| Formula | Symmetry | Method | Remark | Maximum zone-center phonon frequency (no LO-TO splitting) [cm^-1] |
|---|---|---|---|---|
| MgCoAs | Pnma | PBEsol | without LO-TO splitting | 298 |
| Fe2Pd8Au | C2/m, monoclinic | MACE-MPA-0 (machine-learned potential) | without LO-TO splitting | 206 |
| TiCoGe | P6_3mc, hexagonal | PET-OMat-S (machine-learned potential) | without LO-TO splitting | 284 |
| Ag2PdSn | P-6m2, hexagonal | PBEsol | without LO-TO splitting | 192 |
| Ba5Mg | C2/m, monoclinic | PBEsol | without LO-TO splitting | 158 |
| MgCd2STe2 | Cm, monoclinic | PET-MAD-S 1.6 (machine-learned potential) | without LO-TO splitting | 330 |
| Rb3CoH6 | Fm-3m, cubic | MACE-MPA-0 (machine-learned potential) | without LO-TO splitting | 1823 |
| Ti2Pt | I4/mmm, tetragonal | PET-MAD-S 1.6 (machine-learned potential) | without LO-TO splitting | 338 |
| PtNi3Al6 | P3m1, trigonal | PBEsol | without LO-TO splitting | 390 |
| Ni3B | I-4, tetragonal | SevenNet-0 (machine-learned potential) | without LO-TO splitting | 503 |
| Ti2CrCo | P4/mmm | MACE-MPA-0 (machine-learned potential) | without LO-TO splitting | 306 |
| RhAsP | P21/c | PET-OMAD-S (machine-learned potential) | without LO-TO splitting | 464 |